First-principles data

[r²SCAN+rVV10] amorphous SiO2 with 4.1 OH/nm², reaction [C2H3O2]* + MoO2Cl2 → Cl* + [C2H3O2]MoO2Cl at a full inhibitor layer of acetic acid (bound by AcOH + OH* → C2H3O2* + H2O; 3.4 per nm²), 1.45 nm² cell (remark: an unconfirmed saddle; one patch of a glass that a learned potential made; the slab has a lower form): reacting Mo···O separation at the transition state = 2.64 angstrom, reacting Cl···Si separation at the transition state = 2.81 angstrom, reacting Mo···Cl separation at the transition state = 2.42 angstrom, reacting O···Si separation at the transition state = 2.01 angstrom